DFT results

In2Al2AsSb3 [R3m], on the lattice of In2Al2PSb3 by r2SCAN => lowest zone-centre optic mode frequency (negative when imaginary) 29.16 cm^-1